Crystal & Symmetry & measured & Method & Remark & Computed bandgap energy [eV] \\
\hline
As2 Ba1 Ni1 Ti1 & I$\bar{4}$m2, No. 119 & - & r2SCAN+rVV10 & doubtful: the gap is so narrow that the bands may be crossed or inverted & 0.1 \\
Ba3 Bi8 O20 Sr5 & Pm, No. 6 & - & HSE06 & - & 3.3 \\
FeOsIn6 & Pmn21 & - & HSE06 & - & 0.8 \\
φ-AgIn$_{2}$ & - & band gap = 0 eV (C16, a metal, no gap) & PBEsol & - & 0.0 \\